First-principles data

compound, method, remark, log₁₀ of the desorption rate coefficient in s⁻¹ at 200 °C, log₁₀ of the desorption rate coefficient in s⁻¹ at 300 °C, log₁₀ of the desorption rate coefficient in s⁻¹ at 400 °C
Al(C2H5)2Cp adsorbed on Al-terminated Ni2Al3(10-11), detailed balance with unit sticking on optB88-vdW//rev-vdW-DF2, "the same calculation in rev-vdW-DF2 missed its lab check on binding energies; an adsorbate's ring lies on the surface, and has nearly left its metal; some starts fell apart, so it may be short-lived", -3.6, 0.3, 3.0
Al(N(CH3)2)I2 adsorbed on Al/Cu-terminated θ-CuAl2(101), detailed balance with unit sticking on r2SCAN+rVV10//rev-vdW-DF2, the same calculation in rev-vdW-DF2 missed its lab check on binding energies, -8.1, -3.5, -0.3